PdSe2 (P2_1/c), P_Se by r2SCAN+rVV10 with HSE06 band edges (remark: further charges may be stable) => number of unpaired spins in charge state 0 1, number of unpaired spins in charge state -1 0.00
CuLa3GeS7 (P6_3), V_La, growth conditions most conducive to defect formation by r2SCAN with HSE06 band edges (remark: further charges may be stable) => formation energy (charge +3, Fermi level at VBM) 2.21 eV, formation energy (charge +1, Fermi level at VBM) 2.10 eV, formation energy (charge -1, Fermi level at VBM) 3.81 eV, formation energy (charge -2, Fermi level at VBM) 4.16 eV, formation energy (charge -3, Fermi level at VBM) 5.53 eV